Calculated properties

A neutral Ir vacancy in Ir2AuZn3 (Cmmm) (24-atom cell) was studied in HSE06, where its density of states within about 0.4 eV of the Fermi level equals 0.209 states/eV per atom. Within r2SCAN, La1 Sn1 Zn1 (I4/mmm) (remark: doubtful) is found to have a density of states within about 0.4 eV of the Fermi level of 0.513 states/eV per atom. Within PBEsol, Mg1 Pd1 Zn1 Zr1 (F4̄3m) is found to have a density of states within about 0.4 eV of the Fermi level of 0.498 states/eV per atom. Within PBEsol, the point defect Mn_Al (site 1 of 2) in D022 vanadium trialuminide (3.7% Mn-doped) is found to have a density of states within about 0.4 eV of the Fermi level of 0.395 states/eV per atom, a spin polarisation near the Fermi level of 4.53 %, a net spin moment of the cell of 4.059 μB and a largest spin moment on one atom of 3.019 μB. Within LDA, Ag1 Y4 Zn1 (P4/mmm) is found to have a density of states within about 0.4 eV of the Fermi level of 1.260 states/eV per atom. Within PBEsol, Ag2 S1 Te1 (Cmc2₁) is found to have a density of states within about 0.4 eV of the Fermi level of 0.166 states/eV per atom. The point defect Ru_Rh in Ca2 La1 Rh1 (Cmcm) (substitution level 1/6) was studied in PBEsol, where its density of states within about 0.4 eV of the Fermi level equals 0.743 states/eV per atom. The point defect Cu_Rh in Mg1 Rh4 Sr1 (F4̄3m) (25% Cu-doped) was studied in OFR2, where its density of states within about 0.4 eV of the Fermi level equals 0.942 states/eV per atom. Within LDA, orthorhombic nickel germanide is found to have a density of states within about 0.4 eV of the Fermi level of 0.328 states/eV per atom. The point defect Ag_Mg (next to 4 Mg and 12 Zn) in Ir1 Mg3 Zn8 (P3m1) (substitution level 1/9) was studied in r2SCAN+rVV10, where its density of states within about 0.4 eV of the Fermi level equals 0.230 states/eV per atom. S2 Se1 Ta1 Te5 Ti3 (Pm) was studied in TPSS, where its density of states within about 0.4 eV of the Fermi level equals 0.527 states/eV per atom. The point defect Cd_Mg in Mg1 Rh4 Sc1 (F4̄3m) (substitution level 1/4) was studied in LDA, where its density of states within about 0.4 eV of the Fermi level equals 0.923 states/eV per atom.